compound & lab value & theory & remark & electron barrier [eV] & hole barrier [eV] \\
\hline
P-6m2 MoP(10-10) on P-1 HfZrO4(001) [baddeleyite (001)], fit 2 & - & r2SCAN+rVV10 with HSE06 band edges & this method failed a lab check: a barrier's change between two metals on one substrate & 2.19 & 3.18 \\
film of Au on Ge(111) & Au on Ge: Schottky barrier for electrons = 0.59 eV (300 K, n-type; average where reported values spread), Schottky barrier for holes = 0.07 eV (interface Fermi level relative to valence band maximum) & r2SCAN with HSE06 band edges & - & 0.638 & 0.0146 \\